Computed values

amorphous aluminum-tin-zinc oxide with a cation ratio of Al:Sn:Zn = 1:2:4; DFT (r2SCAN) (remark: a learned potential made the glass; not checked against measurements); fraction of Al atoms with coordination number 4: 65 %; fraction of Al atoms with coordination number 5: 32 %; fraction of Al atoms with coordination number 6: 3 %